With vdW-DF-C09, we obtain for a neutral Nb vacancy (next to 6 N) in Nb2CN (P-6m2) (32-atom cell) a density of states within about 0.4 eV of the Fermi level of 0.414 states/eV per atom.
With PBEsol, we obtain for a substitutional Ag impurity at the In site in InTa3 (Pm-3n) (1/8 substitution) a density of states within about 0.4 eV of the Fermi level of 1.206 states/eV per atom.